amorphous multicomponent oxide with In, Ga and Zn cations in a mole ratio of 4:2:3, Zn atom (bonded to 4 O; 3.99 Å from the defect) at interstitial H (charge -1; as a hydroxyl; nearest metals In at 2.6 Å, In at 2.8 Å, Zn at 2.8 Å, In at 2.9 Å and Zn at 3.0 Å); LAK on r2SCAN geometries (remark: such values missed their lab check; a learned potential made the glass; it may ionize in a larger cell; metals trap two of the electrons, and in HSE06 such forms are almost never as stable as charge +1); QCC C_Q for Zn-67 -21.4 MHz